Within HSE06 with spin–orbit coupling, hole transport in rhombohedral indium gallium oxide (InGaO2) [R-3m, rhombohedral] is found to have a maximum power factor divided by relaxation time at 300 K of 14 ×10¹⁰ W/(m K² s), a maximum power factor divided by relaxation time at 600 K of 19 ×10¹⁰ W/(m K² s) and a maximum power factor divided by relaxation time at 900 K of 23 ×10¹⁰ W/(m K² s). Electrons in the conduction band of monoclinic strontium calcium oxide (Sr5CaO6) [C2/m, monoclinic] was studied in HSE06 with spin–orbit coupling, where its Seebeck coefficient (1e+18 cm⁻³ doping, 600 K) equals -607 μV K⁻¹, its Seebeck coefficient (1e+19 cm⁻³ doping, 600 K) equals -409 μV K⁻¹, its Seebeck coefficient (1e+20 cm⁻³ doping, 600 K) equals -218 μV K⁻¹ and its Seebeck coefficient (1e+21 cm⁻³ doping, 600 K) equals -66 μV K⁻¹. trigonal lanthanum magnesium antimonide (LaMg2Sb2) [P-3m1, trigonal] was studied in r2SCAN meta-GGA, where its EPC constant λ equals 0.44, its Σλ_ν/λ for the three lowest phonon branches (ν = 1–3) equals 58 %, its superconducting T_c equals 0.33 K, its anisotropic superconducting transition temperature equals 0.36 K, its T_c^McMillan equals 0.38 K and its Allen–Dynes T_c equals 0.39 K. La2MgSnO6 [P21/c] (at 300 K) was studied in r2SCAN meta-GGA, where its κ_L ∥ a (within one 100 nm grain) equals 3.0 W m⁻¹ K⁻¹, its phonon thermal conductivity in the b direction inside one 100 nm grain equals 2.6 W m⁻¹ K⁻¹ and its c-axis lattice thermal conductivity of a single 100 nm grain equals 2.9 W m⁻¹ K⁻¹. Within HSE06 with spin–orbit coupling, electrons in the conduction band of hexagonal WO3 [P63/mcm, hexagonal] is found to have a maximum S²σ/τ at 300 K for abs(S) ≥ 100 μV/K of 4.1 ×10¹⁰ W/(m K² s). Within r2SCAN meta-GGA, LuAlSi [Cmcm] is found to have a (1/ρ)(dρ/dT) at 300 K of 0.39 % per K, a specific electrical resistance at 77 K of 1.8 micro-ohm cm, a lowest 8 nm nanowire resistivity among the three axes at 300 K of 24 micro-ohm cm, a current-weighted electron mean free path at 300 K of 14 nm, a Drude relaxation time at 300 K of 17 fs and an electron thermal conductivity k_e at 300 K (WF law) of 51 W m⁻¹ K⁻¹. AgIn3As2Se2 [P-4m2] was studied in r²SCAN+rVV10, where its mean phonon frequency equals 134 cm⁻¹, its Debye temperature from the first moment of the phonon density of states equals 258 K, its maximum phonon gap equals 0 cm⁻¹, its ZPE equals 25.0 meV per atom and its specific heat at constant volume at 298 K equals 0.251 J g⁻¹ K⁻¹. Electrons in the conduction band of monoclinic C6H8AgN3O2 [P21, monoclinic] was studied in HSE06 with spin–orbit coupling, where its Seebeck coefficient (1e+18 cm⁻³ doping, 300 K) equals -646 μV K⁻¹, its Seebeck coefficient (1e+19 cm⁻³ doping, 300 K) equals -448 μV K⁻¹, its Seebeck coefficient (1e+20 cm⁻³ doping, 300 K) equals -250 μV K⁻¹ and its Seebeck coefficient (1e+21 cm⁻³ doping, 300 K) equals -68 μV K⁻¹. Within HSE06 with spin–orbit coupling, hole transport in cubic tin arsenide (Sn3As4) [P-43m, cubic] is found to have a Seebeck coefficient (1e+18 cm⁻³ doping, 300 K) of 641 μV K⁻¹, a Seebeck coefficient (1e+19 cm⁻³ doping, 300 K) of 443 μV K⁻¹, a Seebeck coefficient (1e+20 cm⁻³ doping, 300 K) of 246 μV K⁻¹ and a Seebeck coefficient (1e+21 cm⁻³ doping, 300 K) of 66 μV K⁻¹. Within r2SCAN meta-GGA, tetragonal TaO(AsO4) [P4/n, tetragonal] is found to have a total (electronic + ionic) dielectric constant of 14.6. tetragonal CaFeAsF (at 600 K) was studied in r2SCAN meta-GGA, where its wavenumber below which vibrational modes carry 50% of the heat current equals 71 cm⁻¹ and its wavenumber below which vibrational modes carry 90% of the heat current equals 220 cm⁻¹. Within HSE06 with spin–orbit coupling, electrons in the conduction band of monoclinic potassium selenide (KSe3) [C2, monoclinic] is found to have a Seebeck coefficient (1e+18 cm⁻³ doping, 600 K) of -615 μV K⁻¹, a Seebeck coefficient (1e+19 cm⁻³ doping, 600 K) of -419 μV K⁻¹, a Seebeck coefficient (1e+20 cm⁻³ doping, 600 K) of -238 μV K⁻¹ and a Seebeck coefficient (1e+21 cm⁻³ doping, 600 K) of -88 μV K⁻¹.